| crystal | symmetry | system | method | remark | isotropic hyperfine constant a_iso of mercury-199 [MHz] | anisotropic ¹⁹⁹Hg hyperfine constant b (A∥ = a + 2b) [MHz] |
|---|---|---|---|---|---|---|
| wurtzite GaN | P6₃mc | Hg-on-Ga substitution (HgGa), charge +1, spin 1, about Cs symmetry, nucleus: Hg with 4 N at 2.12 to 2.29 Å, part of the defect, 2.28 Å from the atom with the most spin | hybrid DFT (HSE06) | the isotropic part lacks core polarization | -1572 | -40.0 |
| alpha-Al₂O₃ | R3̄c | Hg-on-Al substitution (HgAl), charge +2, spin 1/2, about C1 symmetry, nucleus: Hg with 6 O at 2.00 to 2.18 Å, part of the defect, 2.18 Å from the atom with the most spin | r²SCAN on HSE06 geometries | the isotropic part lacks core polarization | -918 | 99.8 |
| wurtzite AlN | - | Hg-on-Al substitution (HgAl), charge +1, spin 1, about Cs symmetry, nucleus: Hg with 4 N at 2.11 to 2.26 Å, part of the defect, 2.26 Å from the atom with the most spin | r²SCAN on HSE06 geometries | the isotropic part lacks core polarization | -1127 | -41.0 |